Calculated properties

formula; symmetry; functional; cell volume per atom [Å³/atom]
full-Heusler Fe₂GeTi; Fm-3m, no. 225; DFT (LDA); 11.4